DFT results

(001)-oriented polar orthorhombic Hf₀.₅Zr₀.₅O₂ (space group Pca2_1) between short-circuited titanium-terminated TiN(111) electrodes, 8 cation planes thick, ordered alloy, rock-salt TiN strained to fit the film, abrupt single-domain model, polarization counted from cubic fluorite, with Ti in place of all the outermost cations at its top interface, polarized away from the top interface | r2SCAN+rVV10 (remark: the same calculation in HSE06 missed its lab check; the film became distorted at an interface) | n-type SBH (polarization away from the interface): 1.28 eV | conduction-band offset from the electrode Fermi level (P toward the interface): 0.48 eV | Φp (P pointing away from the interface): 3.29 eV | depth of the valence-band maximum below the electrode Fermi level (P toward the interface): 4.09 eV
C₂F₃ + F channel of gas-phase C₂F₄ dissociation, parent molecule: tetrafluoroethylene | CCSD(T)//ωB97X-D3(BJ) (remark: not checked against measurements) | bond dissociation energy D_0: 5.41 eV
amorphous SiO₂ with 2.1 OSiMe3/nm² and 2.1 OH/nm², band of the antisymmetric Si-O stretch of O bonded to two Si (the 2nd highest in wavenumber of 3 such; one mode per cell), 1.5 nm² per periodic cell | r2SCAN+rVV10 (remark: one small patch, and a learned potential made the glass) | average length of the bonds undergoing the stretching vibration: 1.621 angstrom | Cartesian spring constant between the bonded atoms along the internuclear axis: 26.5 eV/Å²
the reaction SiCl4* → SiCl3* + Cl* on Ni/Si-terminated NiSi(111) | RPBE//rev-vdW-DF2 (remark: the reactant is unbound in this method, so this means little) | energy barrier for the surface reaction from the adsorbed initial state: 0.81 eV
amorphous indium gallium zinc oxide with an atomic ratio of In:Ga:Zn = 1:3:6, Zn atom (bonded to 4 O; 3.42 Å from the defect) at an O vacancy holding one H (charge +1; as H on metal; the missing O was bonded to 2 Ga and 2 Zn; nearest metals Ga at 1.9 Å, Zn at 2.1 Å, Zn at 2.5 Å, Ga at 3.0 Å and Zn at 3.1 Å) | LAK on r2SCAN geometries (remark: such values missed their lab check; a learned potential made the glass) | C_Q(⁶⁷Zn): 21.7 MHz
zinc blende Al0.75Sc0.25N with B on 8.33% of the cation sites, stress-free, one quasi-random Al32Sc12B4N48 cell | r2SCAN+rVV10 | average Bader charge per Al atom: 2.48 e | average Bader charge per Sc atom: 1.87 e | average Bader charge per B atom: 2.22 e | average Bader charge per N atom: -2.31 e
reaction (MeCp)* + O* → cyclo[C(CH2)CHCHCHCH]* + OH* on Ru(0001) | harmonic transition-state theory on RPBE//rev-vdW-DF2 | common logarithm of the rate constant of the forward reaction in s⁻¹ per site, at 200 °C and unit coverages: -0.6 | common logarithm of the rate constant of the forward reaction in s⁻¹ per site, at 300 °C and unit coverages: 1.7 | common logarithm of the rate constant of the forward reaction in s⁻¹ per site, at 400 °C and unit coverages: 3.3 | log10 kb (s⁻¹ per site, unit coverages) at 300 °C: 4.1
isolated neutral F–Ru diatomic system, lowest electronic state found, classical scattering, repulsive part of the potential, Ru projectile on a stationary F target, lab-frame energy | scalar-relativistic r2SCAN (remark: not checked against measurements) | nuclear stopping cross-section εn at an incident energy of 632 eV: 457 eV Å² | nuclear stopping cross-section εn at an incident energy of 1896 eV: 829 eV Å² | nuclear stopping cross-section εn at an incident energy of 6320 eV: 1450 eV Å² | nuclear stopping cross-section εn at an incident energy of 18960 eV: 2010 eV Å²
Hf(NEtMe)4 adsorbed on bare cubic TaN(100), distorted, adsorbed without dissociation, 0.65/nm² | vdW-DF2 (remark: the thin slab distorts; the surface is metastable, as it has a lower form) | closest bonding distance of adsorbate Hf to surface N: 2.12 angstrom
wurtzite Al0.67Sc0.33N with Si on 6.25% of the cation sites and compensating vacancies on 2.08% of the cation sites, stress-free, one quasi-random Al28Sc16Si3N48 cell | LDA | static dielectric constant perpendicular to c at fixed strain: 10.09 | static relative permittivity εr along c at constant strain: 13.96
electron-impact ion-pair formation from gas-phase RuF₂(OH) giving RuF(OH)⁺ and F⁻ | CCSD(T)//ωB97X-D3(BJ) (remark: not checked against measurements; a ground state's spin is unsure) | thermodynamic threshold energy at 0 K: 9.70 eV
Al₀.₇₅Sc₀.₂₅N (wurtzite), Y content 8.33% of cation sites, film orientation (0001), +3% biaxial strain, Al₃₂Sc₁₂Y₄N₄₈ simulation cell, one quasi-random structure | r2SCAN (remark: not checked against measurements) | piezoelectrically stiffened longitudinal sound velocity along the c axis: 8.31 km s⁻¹